Calculated properties

Q: What does r2SCAN+rVV10//rev-vdW-DF2 give for the reaction ScCp2Cl(g) + 5/2 Si2Cl6(g) → ScSi(s) + 4 SiCl4(g) + 5 C2H2(g) (remark: this method missed its lab check, putting depositions too far uphill)?
A: The reaction energy (electronic) is 12.74 eV, the thermodynamic driving force as ΔG of reaction at 200 °C, each gas at 1 bar is 8.22 eV, the thermodynamic driving force as ΔG of reaction at 300 °C, each gas at 1 bar is 7.39 eV and the thermodynamic driving force as ΔG of reaction at 400 °C, each gas at 1 bar is 6.56 eV.

Task: estimate the RPBE//rev-vdW-DF2 result for the reaction Ir(CH2CHCH2)3(g) + 3 HCHO(g) → Ir(s) + 3 CH2CCH2(g) + 3 CO(g) + 9/2 H2(g) (remark: this method missed its lab check, putting depositions too far uphill).
Answer: reaction energy (electronic) 3.82 eV, thermodynamic driving force as ΔG of reaction at 200 °C, each gas at 1 bar -1.69 eV, thermodynamic driving force as ΔG of reaction at 300 °C, each gas at 1 bar -2.62 eV and thermodynamic driving force as ΔG of reaction at 400 °C, each gas at 1 bar -3.55 eV

Task: estimate the rev-vdW-DF2 result for the reaction Zr(CH3)2Cp2(g) + 2/3 Si3H8(g) → ZrSi2(s) + CpH(g) + 7/2 C2H4(g) + 2/3 H2(g) (remark: this method missed its lab check, putting depositions too far uphill).
Answer: reaction energy (electronic) 0.81 eV, thermodynamic driving force as ΔG of reaction at 200 °C, each gas at 1 bar -1.35 eV, thermodynamic driving force as ΔG of reaction at 300 °C, each gas at 1 bar -1.82 eV and thermodynamic driving force as ΔG of reaction at 400 °C, each gas at 1 bar -2.27 eV

Q: What does optB88-vdW//rev-vdW-DF2 give for the reaction Ti(CH3)Cl3(g) + 2 SiH3N(CH3)2(g) → TiSi2(s) + 2 CH3NCH2(g) + 2 H2(g) + CH4(g) + 3 HCl(g) (remark: this method missed its lab check, putting depositions too far uphill)?
A: The reaction energy (electronic) is 4.42 eV, the thermodynamic driving force as ΔG of reaction at 200 °C, each gas at 1 bar is 1.25 eV, the thermodynamic driving force as ΔG of reaction at 300 °C, each gas at 1 bar is 0.66 eV and the thermodynamic driving force as ΔG of reaction at 400 °C, each gas at 1 bar is 0.08 eV.

Task: estimate the rev-vdW-DF2 result for the reaction 3 Cu(P(CH3)3)Cp(g) + 4 Al(CH3)3(g) → Cu3Al(s) + 3 AlCp(g) + 3 P(CH3)3(g) + 12 CH3(g) (remark: this method missed its lab check, putting depositions too far uphill).
Answer: reaction energy (electronic) 21.83 eV, thermodynamic driving force as ΔG of reaction at 200 °C, each gas at 1 bar 13.79 eV, thermodynamic driving force as ΔG of reaction at 300 °C, each gas at 1 bar 12.38 eV and thermodynamic driving force as ΔG of reaction at 400 °C, each gas at 1 bar 10.99 eV

Q: What does rev-vdW-DF2 give for the reaction Ta(CH3)3Cl2(g) + (CH3)2NNH2(g) → TaN(s) + HCN(g) + H2(g) + 4 CH3(g) + 2 HCl(g) (remark: this method missed its lab check, putting depositions too far uphill)?
A: The reaction energy (electronic) is 6.99 eV, the thermodynamic driving force as ΔG of reaction at 200 °C, each gas at 1 bar is 2.15 eV, the thermodynamic driving force as ΔG of reaction at 300 °C, each gas at 1 bar is 1.33 eV and the thermodynamic driving force as ΔG of reaction at 400 °C, each gas at 1 bar is 0.51 eV.

Q: What does r2SCAN+rVV10//rev-vdW-DF2 give for the reaction HfCp2Cl2(g) + SiH3CH3(g) → HfSi(s) + 15/7 CpH(g) + 2/7 CH4(g) + 2 HCl(g) (remark: this method missed its lab check, putting depositions too far uphill)?
A: The reaction energy (electronic) is 4.47 eV, the thermodynamic driving force as ΔG of reaction at 200 °C, each gas at 1 bar is 2.79 eV, the thermodynamic driving force as ΔG of reaction at 300 °C, each gas at 1 bar is 2.46 eV and the thermodynamic driving force as ΔG of reaction at 400 °C, each gas at 1 bar is 2.13 eV.

Task: estimate the r2SCAN+rVV10//rev-vdW-DF2 result for the reaction Ni(tmeda)Cl2(g) + 3/2 [Al(N(CH3)2)3]2(g) → NiAl(s) + 2 Al(N(CH3)2)2Cl(g) + tmeda(g) + 5 CH3NCH2(g) + 5/2 H2(g) (tmeda: tetramethylethylenediamine) (remark: this method missed its lab check, putting depositions too far uphill).
Answer: reaction energy (electronic) 8.81 eV, thermodynamic driving force as ΔG of reaction at 200 °C, each gas at 1 bar 1.31 eV, thermodynamic driving force as ΔG of reaction at 300 °C, each gas at 1 bar -0.03 eV and thermodynamic driving force as ΔG of reaction at 400 °C, each gas at 1 bar -1.37 eV

Task: estimate the r2SCAN+rVV10//rev-vdW-DF2 result for the reaction 2 Ni(acac)2(g) + 14 Al(CH3)2Cl(g) + 13/2 H2(g) → Ni2Al3(s) + 4 Al(acac)(CH3)2(g) + 7 Al(CH3)Cl2(g) + 13 CH4(g) (acac: acetylacetonate) (remark: this method missed its lab check, putting depositions too far uphill).
Answer: reaction energy (electronic) -20.46 eV, thermodynamic driving force as ΔG of reaction at 200 °C, each gas at 1 bar -18.47 eV, thermodynamic driving force as ΔG of reaction at 300 °C, each gas at 1 bar -18.28 eV and thermodynamic driving force as ΔG of reaction at 400 °C, each gas at 1 bar -18.06 eV

Task: estimate the RPBE//rev-vdW-DF2 result for the reaction Ni(Me-amd)2(g) + 8 N2O(g) → Ni(s) + 4 CO2(g) + 4 HCN(g) + 7 H2(g) + 8 N2(g) (Me-amd: N,N'-dimethylacetamidinate) (remark: this method missed its lab check, putting depositions too far uphill).
Answer: reaction energy (electronic) -13.26 eV, thermodynamic driving force as ΔG of reaction at 200 °C, each gas at 1 bar -24.48 eV, thermodynamic driving force as ΔG of reaction at 300 °C, each gas at 1 bar -26.40 eV and thermodynamic driving force as ΔG of reaction at 400 °C, each gas at 1 bar -28.34 eV

Task: estimate the RPBE//rev-vdW-DF2 result for the deposition of MoSi2(s) from MoBr4(g) and 10/3 SiH3N(CH3)2(g) releasing 4/3 SiHBr3(g), 10/3 CH3NCH2(g) and 6 H2(g) (remark: this method missed its lab check, putting depositions too far uphill).
Answer: reaction energy (electronic) 0.86 eV, thermodynamic driving force as ΔG of reaction at 200 °C, each gas at 1 bar -3.36 eV, thermodynamic driving force as ΔG of reaction at 300 °C, each gas at 1 bar -4.09 eV and thermodynamic driving force as ΔG of reaction at 400 °C, each gas at 1 bar -4.82 eV

Q: What does optB88-vdW//rev-vdW-DF2 give for the reaction Co(EtCp)2(g) + Si2Cl6(g) + 8 H2(g) → CoSi2(s) + 7 C2H4(g) + 6 HCl(g) (remark: this method missed its lab check, putting depositions too far uphill)?
A: The reaction energy (electronic) is 5.16 eV, the thermodynamic driving force as ΔG of reaction at 200 °C, each gas at 1 bar is 2.58 eV, the thermodynamic driving force as ΔG of reaction at 300 °C, each gas at 1 bar is 1.95 eV and the thermodynamic driving force as ΔG of reaction at 400 °C, each gas at 1 bar is 1.34 eV.

Q: What does optB88-vdW//rev-vdW-DF2 give for the reaction 3 NiCp(NO)(g) + AlCl3(g) → Ni3Al(s) + 6 C2H2(g) + 3 CO(g) + 3/2 N2(g) + 3 HCl(g) (remark: this method missed its lab check, putting depositions too far uphill)?
A: The reaction energy (electronic) is 10.94 eV, the thermodynamic driving force as ΔG of reaction at 200 °C, each gas at 1 bar is 2.78 eV, the thermodynamic driving force as ΔG of reaction at 300 °C, each gas at 1 bar is 1.28 eV and the thermodynamic driving force as ΔG of reaction at 400 °C, each gas at 1 bar is -0.23 eV.

Task: estimate the r2SCAN+rVV10//rev-vdW-DF2 result for the reaction Cu(hfac)2(g) + 2 Zn(C2H5)2(g) → Cu(s) + 2 Zn(C2H5)(hfac)(g) + C2H4(g) + C2H6(g) (hfac: hexafluoroacetylacetonate) (remark: this method missed its lab check, putting depositions too far uphill).
Answer: reaction energy (electronic) -2.39 eV, thermodynamic driving force as ΔG of reaction at 200 °C, each gas at 1 bar -3.14 eV, thermodynamic driving force as ΔG of reaction at 300 °C, each gas at 1 bar -3.30 eV and thermodynamic driving force as ΔG of reaction at 400 °C, each gas at 1 bar -3.45 eV

Task: estimate the rev-vdW-DF2 result for the reaction 3 Ni(s) + SiH(CH3)3(g) → Ni3Si(s) + 1/2 C(s) + 5/2 CH4(g) (remark: not checked against measurements).
Answer: reaction energy (electronic) -2.21 eV, thermodynamic driving force as ΔG of reaction at 200 °C, each gas at 1 bar -2.95 eV, thermodynamic driving force as ΔG of reaction at 300 °C, each gas at 1 bar -3.11 eV and thermodynamic driving force as ΔG of reaction at 400 °C, each gas at 1 bar -3.26 eV

Q: What does rev-vdW-DF2 give for the reaction Ni(Me-amd)2(g) + 4 SiH3Cl(g) → NiSi2(s) + 2 CH3NC(CH3)NCH2(g) + 2 SiCl2(g) + 7 H2(g) (Me-amd: N,N'-dimethylacetamidinate) (remark: this method missed its lab check, putting depositions too far uphill)?
A: The reaction energy (electronic) is 3.03 eV, the thermodynamic driving force as ΔG of reaction at 200 °C, each gas at 1 bar is -1.13 eV, the thermodynamic driving force as ΔG of reaction at 300 °C, each gas at 1 bar is -1.87 eV and the thermodynamic driving force as ΔG of reaction at 400 °C, each gas at 1 bar is -2.62 eV.

Task: estimate the optB88-vdW//rev-vdW-DF2 result for the reaction AlH(CH3)2(g) → 1/4 Al4C3(s) + H2(g) + 5/4 CH4(g) (remark: this method missed its lab check, putting depositions too far uphill).
Answer: reaction energy (electronic) -1.33 eV, thermodynamic driving force as ΔG of reaction at 200 °C, each gas at 1 bar -1.72 eV, thermodynamic driving force as ΔG of reaction at 300 °C, each gas at 1 bar -1.79 eV and thermodynamic driving force as ΔG of reaction at 400 °C, each gas at 1 bar -1.85 eV

Q: What does optB88-vdW//rev-vdW-DF2 give for the reaction Ru(acac)3(g) + 15/2 O2(g) → Ru(s) + 6 CO2(g) + 9 CO(g) + 21/2 H2(g) (acac: acetylacetonate) (remark: this method missed its lab check, putting depositions too far uphill)?
A: The reaction energy (electronic) is -17.28 eV, the thermodynamic driving force as ΔG of reaction at 200 °C, each gas at 1 bar is -30.82 eV, the thermodynamic driving force as ΔG of reaction at 300 °C, each gas at 1 bar is -33.13 eV and the thermodynamic driving force as ΔG of reaction at 400 °C, each gas at 1 bar is -35.46 eV.

Task: estimate the rev-vdW-DF2 result for the reaction WF6(g) + 3/2 CH3OH(g) → W(s) + 3/2 CO(g) + 6 HF(g) (remark: this method missed its lab check, putting depositions too far uphill).
Answer: reaction energy (electronic) 5.13 eV, thermodynamic driving force as ΔG of reaction at 200 °C, each gas at 1 bar 1.48 eV, thermodynamic driving force as ΔG of reaction at 300 °C, each gas at 1 bar 0.79 eV and thermodynamic driving force as ΔG of reaction at 400 °C, each gas at 1 bar 0.09 eV

Task: estimate the optB88-vdW//rev-vdW-DF2 result for the reaction CoCp(CO)2(g) + 5/2 HCHO(g) → Co(s) + 5/2 C2H2(g) + 9/2 CO(g) + 5/2 H2(g) (remark: this method missed its lab check, putting depositions too far uphill).
Answer: reaction energy (electronic) 7.69 eV, thermodynamic driving force as ΔG of reaction at 200 °C, each gas at 1 bar 2.80 eV, thermodynamic driving force as ΔG of reaction at 300 °C, each gas at 1 bar 1.94 eV and thermodynamic driving force as ΔG of reaction at 400 °C, each gas at 1 bar 1.07 eV

Q: What does r2SCAN+rVV10//rev-vdW-DF2 give for the reaction 2 Mo(CO)6(g) + 3/2 (CH3)2NNH2(g) → Mo2N(s) + 3/2 HN(CH3)2(g) + 12 CO(g) + 1/2 NH3(g) (remark: this method missed its lab check, putting depositions too far uphill)?
A: The reaction energy (electronic) is 7.95 eV, the thermodynamic driving force as ΔG of reaction at 200 °C, each gas at 1 bar is -0.04 eV, the thermodynamic driving force as ΔG of reaction at 300 °C, each gas at 1 bar is -1.56 eV and the thermodynamic driving force as ΔG of reaction at 400 °C, each gas at 1 bar is -3.05 eV.

Q: What does r2SCAN+rVV10//rev-vdW-DF2 give for the reaction Cu(hfac)(cod)(g) + 3 Al(C2H5)3(g) → CuAl2(s) + Al(C2H5)2(hfac)(g) + cod(g) + 7 C2H4(g) + 7/2 H2(g) (cod: 1,5-cyclooctadiene, hfac: hexafluoroacetylacetonate) (remark: this method missed its lab check, putting depositions too far uphill)?
A: The reaction energy (electronic) is 4.40 eV, the thermodynamic driving force as ΔG of reaction at 200 °C, each gas at 1 bar is -1.74 eV, the thermodynamic driving force as ΔG of reaction at 300 °C, each gas at 1 bar is -2.82 eV and the thermodynamic driving force as ΔG of reaction at 400 °C, each gas at 1 bar is -3.89 eV.

Q: What does rev-vdW-DF2 give for the reaction Cu(hfac)(cod)(g) + 2 Al(CH3)3(g) → CuAl(s) + Al(hfac)(CH3)2(g) + 1/2 cod(g) + 1/2 cyclo[CHCHCHCHCHCHCHCH](g) + 1/2 C2H4(g) + 3 CH4(g) (cod: 1,5-cyclooctadiene, hfac: hexafluoroacetylacetonate) (remark: this method missed its lab check, putting depositions too far uphill)?
A: The reaction energy (electronic) is -2.69 eV, the thermodynamic driving force as ΔG of reaction at 200 °C, each gas at 1 bar is -3.96 eV, the thermodynamic driving force as ΔG of reaction at 300 °C, each gas at 1 bar is -4.21 eV and the thermodynamic driving force as ΔG of reaction at 400 °C, each gas at 1 bar is -4.45 eV.

Task: estimate the r2SCAN+rVV10//rev-vdW-DF2 result for the reaction Co(EtCp)2(g) + Al(CH3)3(g) → CoAl(s) + 19/9 cyclo[C(CHCH3)CHCHCHCH](g) + 11/18 H2(g) + 20/9 CH4(g) (remark: this method missed its lab check, putting depositions too far uphill).
Answer: reaction energy (electronic) 0.17 eV, thermodynamic driving force as ΔG of reaction at 200 °C, each gas at 1 bar -1.70 eV, thermodynamic driving force as ΔG of reaction at 300 °C, each gas at 1 bar -2.04 eV and thermodynamic driving force as ΔG of reaction at 400 °C, each gas at 1 bar -2.39 eV

Task: estimate the rev-vdW-DF2 result for Mo(s) formation from MoI4(g) and 4 BH3(g) with 4 BH2I(g) and 2 H2(g) as by-products (remark: this method missed its lab check, putting depositions too far uphill).
Answer: reaction energy (electronic) -1.88 eV, thermodynamic driving force as ΔG of reaction at 200 °C, each gas at 1 bar -2.53 eV, thermodynamic driving force as ΔG of reaction at 300 °C, each gas at 1 bar -2.65 eV and thermodynamic driving force as ΔG of reaction at 400 °C, each gas at 1 bar -2.76 eV

Task: estimate the r2SCAN+rVV10//rev-vdW-DF2 result for the reaction Ru(tmm)(CO)3(g) + AlH(CH3)2(g) → RuAl(s) + 2 CH3CCH(g) + 3 CO(g) + 5/2 H2(g) (tmm: trimethylenemethane) (remark: this method missed its lab check, putting depositions too far uphill).
Answer: reaction energy (electronic) 4.93 eV, thermodynamic driving force as ΔG of reaction at 200 °C, each gas at 1 bar 0.86 eV, thermodynamic driving force as ΔG of reaction at 300 °C, each gas at 1 bar 0.13 eV and thermodynamic driving force as ΔG of reaction at 400 °C, each gas at 1 bar -0.60 eV

Q: What does optB88-vdW//rev-vdW-DF2 give for the reaction 2 [RuF5]2(g) + 16 SiH3Cl(g) → Ru4Si3(s) + 5 SiF4(g) + 8 SiCl2(g) + 24 H2(g) (remark: this method missed its lab check, putting depositions too far uphill)?
A: The reaction energy (electronic) is -31.92 eV.

Task: estimate the r2SCAN+rVV10//rev-vdW-DF2 result for the net deposition reaction 5Mo(CO)6(g) + 3SiH3CH3(g) = Mo5Si3(s) + 30CO(g) + 3H2(g) + 3CH4(g) (remark: this method missed its lab check, putting depositions too far uphill).
Answer: reaction energy (electronic) 21.69 eV, thermodynamic driving force as ΔG of reaction at 200 °C, each gas at 1 bar 1.65 eV, thermodynamic driving force as ΔG of reaction at 300 °C, each gas at 1 bar -2.18 eV and thermodynamic driving force as ΔG of reaction at 400 °C, each gas at 1 bar -5.97 eV

Q: What does r2SCAN+rVV10//rev-vdW-DF2 give for the reaction 6 AlH3(N(CH3)3)(g) + PtF6(g) → Pt(s) + 6 AlF(g) + 6 N(CH3)3(g) + 9 H2(g) (remark: this method missed its lab check, putting depositions too far uphill)?
A: The reaction energy (electronic) is -5.86 eV, the thermodynamic driving force as ΔG of reaction at 200 °C, each gas at 1 bar is -15.36 eV, the thermodynamic driving force as ΔG of reaction at 300 °C, each gas at 1 bar is -17.20 eV and the thermodynamic driving force as ΔG of reaction at 400 °C, each gas at 1 bar is -19.04 eV.

Task: estimate the RPBE//rev-vdW-DF2 result for the reaction 1/14 Mo5Si3(s) + SiH2I2(g) → 5/14 MoSi2(s) + 1/2 SiI4(g) + H2(g) (remark: not checked against measurements).
Answer: reaction energy (electronic) -0.21 eV, thermodynamic driving force as ΔG of reaction at 200 °C, each gas at 1 bar -0.38 eV, thermodynamic driving force as ΔG of reaction at 300 °C, each gas at 1 bar -0.40 eV and thermodynamic driving force as ΔG of reaction at 400 °C, each gas at 1 bar -0.43 eV

Task: estimate the RPBE//rev-vdW-DF2 result for the reaction Ti(N(CH3)2)4(g) + SiH4(g) → TiSi(s) + 4 CH3NCH2(g) + 4 H2(g) (remark: this method missed its lab check, putting depositions too far uphill).
Answer: reaction energy (electronic) 4.06 eV, thermodynamic driving force as ΔG of reaction at 200 °C, each gas at 1 bar -0.49 eV, thermodynamic driving force as ΔG of reaction at 300 °C, each gas at 1 bar -1.29 eV and thermodynamic driving force as ΔG of reaction at 400 °C, each gas at 1 bar -2.10 eV

Q: What does optB88-vdW//rev-vdW-DF2 give for the reaction 5 Ti(N(CH3)2)2Cl2(g) + 11 Si2Cl6(g) → Ti5Si3(s) + 19 SiCl4(g) + 10 CH3NCH2(g) + 5 H2(g) (remark: this method missed its lab check, putting depositions too far uphill)?
A: The reaction energy (electronic) is 17.65 eV, the thermodynamic driving force as ΔG of reaction at 200 °C, each gas at 1 bar is 5.06 eV, the thermodynamic driving force as ΔG of reaction at 300 °C, each gas at 1 bar is 2.90 eV and the thermodynamic driving force as ΔG of reaction at 400 °C, each gas at 1 bar is 0.75 eV.